rev-vdW-DF2 gives Rh(acac)(CO)2 adsorbed on Rh(111) precovered with 7.6 CO per nm² (1.57 nm² cell, acac: acetylacetonate) a d_min(Rh_ads-Rh_surf) of 2.60 angstrom, a nearest surface Rh distance from adsorbate C of 1.94 angstrom, a longest carbon-carbon bond length in the adsorbate of 1.50 angstrom, a maximum Rh-O bond length within the adsorbate of 2.02 angstrom, a maximum C-O bond length within the adsorbate of 1.29 angstrom and a maximum Rh-C bond length within the adsorbate of 2.08 angstrom.